Simulation summary

pristine Rh(111), ordered monolayer of the phosphonic acid C8H19O3P (R-PO(OH)2 → RPO3H* + ½ H2, R = octyl), 4.6 molecules per nm², 2 per cell
functional: BEEF-vdW on rev-vdW-DF2 geometries
remark: not checked against measurements
reaction energy per molecule (from the uncoated surface and the gas, negative if favourable): -1.47 eV
work function of the uncoated surface: 5.36 eV

bare TiN(100) surface, ordered monolayer of the phosphonic acid C18H39O3P (R-PO(OH)2 → RPO3H* + ½ H2, R = octadecyl), 3.2 molecules per nm², 2 per cell
functional: optB88-vdW on rev-vdW-DF2 geometries
remark: not checked against measurements
reaction energy per molecule (from the uncoated surface and the gas, negative if favourable): -5.24 eV

pristine Pt(111), ordered monolayer of the thiol C7H8S (R-SH → RS* + ½ H2, R = benzyl), 3.75 molecules per nm², 1 per cell
functional: optB88-vdW on rev-vdW-DF2 geometries
remark: not checked against measurements
reaction energy per molecule (from the uncoated surface and the gas, negative if favourable): -2.03 eV

4H-SiC(0001), with one OH on each top Si atom, ordered monolayer of the silanetriol C11H26O4Si (O-H* + R-Si(OH)3 → O-Si(OH)2R* + H2O, R = 11-hydroxyundecyl), 4.88 molecules per nm², 2 per cell
functional: BEEF-vdW on rev-vdW-DF2 geometries
remark: not checked against measurements; on the hexagonally stacked one of this polytype's two terraces; the silanes aren't cross-linked
reaction energy per molecule (from the uncoated surface and the gas, negative if favourable): -0.09 eV